First-principles data

r2SCAN+rVV10 gives the (0001) surface of Bi2S (P-3m1) a surface energy of 0.23 J/m².

r2SCAN+rVV10 gives a (110) slab of Sr2CaMoO6 (P2_1/c) a surface energy of 1.21 J/m².

r2SCAN predicts that a (11-20) slab of α-GeTe has a surface energy of 0.34 J/m².

r2SCAN predicts that a (331) slab of Sc15Ru8Pt8Si (F-43m) has a surface energy of 1.97 J/m².

r2SCAN gives a (131) slab of Ti3GeN (Cmcm) a surface energy of 2.10 J/m².

r2SCAN gives a (201) slab of GeSiB5 (P2_1/c) a surface energy of 2.39 J/m².

r2SCAN predicts that the (100) surface of AgPO3 (P21/c) has a surface energy of 0.32 J/m².

r2SCAN gives a (112) slab of Ca3O(CO4) (I4/mcm) a surface energy of 0.89 J/m².